Al1 Co3 Cu1 Ta1 [R3m] by GGA-PBEsol => E<sub>form</sub> -0.17 eV per atom
Fe1 Rh1 [I4<sub>1</sub>/amd] by MACE-MPA-0 (machine-learned potential) => E<sub>form</sub> 0.01 eV per atom
Au6 In1 Sn2 [C2/m], +0.75% shear strain between [100] and [010] by GGA-PBEsol => electronic density of states near the Fermi level (within about 0.2 eV) 0.354 states/eV per atom, E(ε) − E(0) 0.092 meV atom⁻¹, shear stress σ<sub>s</sub> 0.190 GPa
N-niobium pentoxide [C2/m], -2.4% biaxial strain in the (001) plane by HSE => theoretical energy band gap 3.36 eV; vs measured: unstrained Nb2O5 (U3O8 type): band gap = 3.3 eV
NbRh7 [Fm-3m] by GFN1-xTB (tight binding) => longitudinal wave velocity of the polycrystalline aggregate 5.550 km/s, transverse wave speed c<sub>T</sub> in a polycrystalline solid 3.172 km/s, Debye temperature Θ<sub>D</sub> from the average sound velocity 434.8 K
Ti5V [Amm2] by r²SCAN => E<sub>form</sub> 0.08 eV per atom
As6 B1 In5 [Pm] by PET-OMAD-S (machine-learned potential) (remark: without LO-TO splitting) => highest phonon wavenumber at q = 0 (without LO–TO splitting) 560 cm⁻¹
Al8 Nb1 Ni2 [Immm] by r²SCAN => a-axis lattice constant 3.846 Å, b lattice parameter 7.171 Å, cell parameter along the c axis 11.77 Å, ρ 4.359 g/cm^3, mean nearest-neighbour (NN) spacing 2.576 Å, distance from nickel to the closest atom in its first coordination shell 2.521 Å
Zn5S2Se2Te [P-1] by PET-OMAD-S (machine-learned potential) => compression modulus 59 GPa
C<sub>4</sub>H<sub>12</sub>I<sub>4</sub>N<sub>2</sub> [P-1], at 6 GPa by r²SCAN (remark: without LO-TO splitting) => highest phonon wavenumber at q = 0 (without LO–TO splitting) 3245 cm⁻¹
Pb2HgSnS4 [R-3m] by HSE => theoretical minimum direct energy gap 0.735 eV
Al1 Co2 Cu2 Pb1 Ti2 [P-4m2] by DFT-LDA => electronic density of states near the Fermi level (within about 0.2 eV) 0.617 states/eV per atom